Calculated properties

According to r²SCAN, Ta2NbC2N in P63/mmc has a calculated density of 12.36 g/cm^3, a decomposition energy (negative if stable) of 57 meV per atom, an atomization energy per atom of 7.91 eV/atom and an electronic DOS g(E_F) of 0.25 per eV per atom.